Compound	Case	Functional	Remark	Result
dried amorphous SiO2, with strained, exposed Si and 1.4 free OH per nm²	reaction [C4H9S]* + MoCl5 → Cl* + [C4H9S]MoCl4 at a full inhibitor layer of butanethiol (bound by BuSH → C4H9S* + H*; 0.7 per nm²), 1.45 nm² cell, gas at 10 Pa	transition-state theory on r2SCAN+rVV10	not checked against measurements; an unconfirmed saddle; one patch of a glass that a learned potential made; the slab has a lower form; with estimated vibrations	Arrhenius activation energy of the reaction from the adsorbed state at 400 °C 1.05 eV; log10 of the attempt frequency for reaction from the adsorbed state in s⁻¹ at 400 °C 13.2; log10 of the rate constant from the adsorbed state in s⁻¹ at 400 °C 5.3; log10 of the back-reaction rate constant in s⁻¹ at 400 °C 4.7; log10 of the reaction probability per surface collision at 400 °C -6.6
β-Si₃N₄(0001) covered with Cl (6.0 nm⁻²) and NH (6.0 nm⁻²)	reaction Mo(CO)6 → Mo(CO)5* + CO, cell footprint 1.50 nm², gas pressure set to 10 Pa	transition-state theory on optB88-vdW//r2SCAN+rVV10	r2SCAN+rVV10 missed its lab check on sticking probabilities	Arrhenius activation energy of the reaction from the adsorbed state at 250 °C 1.49 eV; log10 of the rate constant from the adsorbed state in s⁻¹ at 250 °C -0.8; log10 of the back-reaction rate constant in s⁻¹ at 250 °C 8.3; log10 of the reaction probability per surface collision at 250 °C -13.9